First-principles data

According to HSE06 hybrid DFT, the (10-10) surface of Rh2Ga2Ge (P-3m1) (7.2 Å film) (remark: doubtful: it includes the strain energy of another functional's geometry) has a surface energy of 1.46 J/m2. At the HSE06 hybrid DFT level, the (112̄0) facet of intermetallic Ba₂Rh (P3̄m1, trigonal) (6.6 Å thin film) (remark: doubtful: it includes the strain energy of another functional's geometry) shows a surface energy of 0.36 J/m2. According to HSE12, the (010) facet of cadmium zinc selenide (Cd₂ZnSe₃) (Imm2, orthorhombic) (18.9 Å thin film) (remark: doubtful: it includes the strain energy of another functional's geometry) has a surface energy of 0.34 J/m2. At the DFT (PBEsol) level, the (10-11) surface of V6WO12 (R-3) (11.2 Å film) shows a surface energy of 1.15 J/m2.